Computed values

| compound | space group | method | remark | polycrystalline longitudinal sound velocity [km s⁻¹] | aggregate shear-wave velocity V_S [km s⁻¹] | Debye temperature from elastic wave velocities [K] |
|---|---|---|---|---|---|---|
| Mg2LaYPd2Si4 | C222 | DFT (PBEsol) | - | 5.893 | 3.417 | 429.7 |
| YCo2Ag | P4/mmm | DFT (PBEsol) | - | 4.817 | 2.543 | 341.1 |
| Ga2Ag2TeS3 | No. 5 | DFT (PBEsol) | - | 4.117 | 1.913 | 225.8 |
| InAl3P2AsSb | No. 1 | GFN1-xTB (tight binding) | - | 3.599 | 2.404 | 276.4 |
| CoNbSi | No. 216 | PET-OMAD-S (machine-learned potential) | - | 7.080 | 3.948 | 537.8 |
| Mg2HgGe | Fm-3m | DFT-LDA | - | 4.003 | 2.249 | 279.0 |
| AlGa3Sb3As | No. 8 | HISS | - | 4.768 | 2.807 | 309.2 |
| SrCaLa2Pt8 | C2/m | DFT (PBEsol) | - | 3.384 | 1.440 | 172.4 |
| Ti4SiGe3 | Cm | DFT (PBEsol) | - | 6.487 | 3.679 | 490.2 |
| RbKSe | No. 216 | SevenNet-0 (machine-learned potential) | - | 2.928 | 1.456 | 140.1 |
| PtCo3Ru2V2 | No. 69 | DFT (PBEsol) | - | 6.640 | 3.797 | 547.2 |
| IrMoNb2 | No. 225 | PET-OMAD-S (machine-learned potential) | - | 5.185 | 2.428 | 322.7 |
| RbK5OTe2 | No. 107 | DFT (PBEsol) | - | 2.910 | 1.715 | 175.6 |
| K4SiGeAs4 | No. 23 | rev-vdW-DF2 | - | 3.451 | 1.825 | 194.3 |
| inverse Heusler Mn2FeAl | F-43m | HSE12 | doubtful | 5.299 | 3.071 | 406.1 |
| Sn2CdBa3O8 | No. 6 | DFT (PBEsol) | - | 4.549 | 2.408 | 318.4 |